Computed values

## zinc ruthenium oxide (ZnRuO$_4$) in P2/c, No. 13
r2SCAN+DMFT at 600 K results
share of the density of states projected onto magnetic ions at the poorer edge of that gap: 0.00 %

## laihunite (Fe$_3$Si$_2$O$_8$)
PBEsol+DMFT at 600 K results
share of the density of states projected onto magnetic ions at the poorer edge of that gap: 26 %

## yttrium molybdenum oxide (Y$_3$MoO$_6$) in R$\bar{3}$, No. 148
r2SCAN+DMFT at 600 K results
share of the density of states projected onto magnetic ions at the poorer edge of that gap: 79 %

## colquiriite-type CrCaLiF$_6$
r2SCAN+DMFT at 600 K results
share of the density of states projected onto magnetic ions at the poorer edge of that gap: 88 %

## barium magnesium chromium fluoride (BaMgCrF$_7$) in P2$_1$/c, No. 14
r2SCAN+DMFT at 600 K results
share of the density of states projected onto magnetic ions at the poorer edge of that gap: 87 %

## magnesium ruthenium oxide (Mg$_3$RuO$_6$) in R$\bar{3}$, No. 148
r2SCAN+DMFT at 600 K results
share of the density of states projected onto magnetic ions at the poorer edge of that gap: 0.00 %

## wolframite-type manganese molybdate
r2SCAN+DMFT at 600 K results
share of the density of states projected onto magnetic ions at the poorer edge of that gap: 1 %

## rutile manganese(II) fluoride in P4$_2$/mnm, No. 136
PBEsol+DMFT at 600 K results
share of the density of states projected onto magnetic ions at the poorer edge of that gap: 0.00 %

## calcium nickel oxide (CaNi$_2$O$_4$) in Cmcm, No. 63
r2SCAN+DMFT at 600 K results
share of the density of states projected onto magnetic ions at the poorer edge of that gap: 0.00 %

## lithium ruthenate (Li$_2$RuO$_3$) in C2/m, No. 12
r2SCAN+DMFT at 600 K results
share of the density of states projected onto magnetic ions at the poorer edge of that gap: 0.00 %

## Ba2Ru2O7 in Ima2
PBEsol+DMFT at 600 K results
share of the density of states projected onto magnetic ions at the poorer edge of that gap: 0.00 %

## Ba4FeTaO8 in Cmmm, double counting: following, bands: pbesol, kelvin: 600
PBEsol+DMFT at 600 K results
share of the density of states projected onto magnetic ions at the poorer edge of that gap: 1 %

## GdFeO3-type VYO$_3$
PBEsol+DMFT at 600 K results
share of the density of states projected onto magnetic ions at the poorer edge of that gap: 84 %

## magnesium nickel oxide (MgNi$_4$O$_8$) in R$\bar{3}$m, No. 166, double counting: following, bands: r2scan, kelvin: 600
r2SCAN+DMFT at 600 K results
share of the density of states projected onto magnetic ions at the poorer edge of that gap: 0.00 %

## magnesium ruthenium oxide (Mg$_2$RuO$_4$) in P4$_1$22, No. 91
PBEsol+DMFT at 600 K results
share of the density of states projected onto magnetic ions at the poorer edge of that gap: 0.00 %